DFT results

PBE+D3(BJ) predicts that a sheet of W3MoS7Te (space group Cm) (2 layers) (remark: doubtful) has an electron affinity χ of 3.53 eV.
GGA-PBEsol gives the (110) surface of AuLiGa (space group F-43m) (6.4 Å film) an avg. NN distance r_NN of 2.517 Å, a separation of the film's two opposite outermost atomic planes of 4.452 Å and a smallest interatomic separation of 2.459 Å.
GGA-PBEsol predicts that the (001) surface of MgCuAl2 (space group Cmcm) (14.1 Å film) has a density of electronic states g(E) within roughly 0.2 eV on either side of the Fermi level of 0.377 states/eV per atom.
PBE+D3(BJ) predicts that NbS4Ta (space group No. 8) has a mean spacing of neighbouring layers of 5.922 Å.
PET-MAD-S 1.6+D3(BJ) (machine-learned potential) gives BiSb3Se4Te2 (space group No. 6) an average volume per atom of 29.3 A^3/atom.
GGA-PBE predicts that H4KNaPd (space group No. 119) (remark: doubtful: it includes the strain energy of another functional's geometry) has an enthalpy of formation of -0.24 eV/atom.
vdW-DF-C09 predicts that AlBIn3P5 (space group No. 8) (remark: doubtful: the cell and its end members may not have kept one structure) has an In4BP5–Al4BP5 mixing energy (Cm endmembers as reference) of 3.367 meV atom⁻¹.
LDA gives the Ge2Sn(11-20) surface (space group No. 164) (4.3 Å film, hydrogen-capped) (remark: doubtful: it includes the strain energy of another functional's geometry) a γ (relative to bulk and molecular H2) of 0.192 J/m².